Computed values

1. SnBiAs2 (space group R3m): rVV10 E_f 0.05 eV/atom
2. Ru2Ni9As (space group P4/mmm, #123): r2SCAN atomic volume 11.3 Å^3/atom
3. Pb2HgS2Te (space group Cm, #8): PBEsol isotropic aggregate VS 1.452 km/s, Debye temperature from elastic constants 158.1 K
4. Ga6NP4As (space group P3m1, #156): sX-LDA calculated bandgap 0.00 eV